Calculations on N at an interstitial site neighboring a vacant La site in LaSi2 (lanthanum disilicide) (I4_1/amd, no. 141) with DFT (PBEsol) (remark: not checked against measurements) yield a relative formation energy of N (most stable site = 0) under extreme La-rich conditions, at which a native defect forms at no energy cost of 3.45 eV, a relative formation energy of N (most stable site = 0) under extreme Si-rich conditions, at which a native defect forms at no energy cost of 0.06 eV and a formation energy above that of the most favorable N site, for chemical potentials at the middle of their allowed range of 1.52 eV.
Calculations on N at an interstitial site neighboring a vacant Al site in Al2Lu (Fd-3m, no. 227) with RPBE (remark: not checked against measurements) yield a relative formation energy of N (most stable site = 0) under extreme Al-rich conditions, at which a native defect forms at no energy cost of 1.84 eV, a relative formation energy of N (most stable site = 0) under extreme Lu-rich conditions, at which a native defect forms at no energy cost of 0.85 eV and a formation energy above that of the most favorable N site, for chemical potentials at the middle of their allowed range of 1.34 eV.